When a near-interfacial O vacancy in the Al2O3/InP(001) heterostructure (In-terminated substrate) (0.1 Å into the amorphous Al2O3 from interface 1, the upper cation-terminated (001) face of InP against Al2O3) is calculated with HSE06 hybrid DFT (remark: one site in one model; one charge is only metastable; includes a wider rearrangement of the stack; this method missed its lab check), the defect transition level (0/-1) above EV of InP is 1.80 eV and the defect transition level (-1/-2) above EV of InP is 2.15 eV.

We ran r2SCAN meta-GGA on interstitial H close to the interface of HfO2 on the In-terminated (001) surface of InP (4.3 Å into the amorphous HfO2 from interface 1, the upper cation-terminated (001) face of InP against HfO2, bonded to 1 O at charge +1, bonded to 3 Hf at charge -1) (remark: one site in one model; one charge is only metastable; includes a wider rearrangement of the stack; its depth differs with its charge; the same calculation in HSE06 missed its lab check) and found that its defect transition level (+1/-1) above EV of InP is 1.71 eV.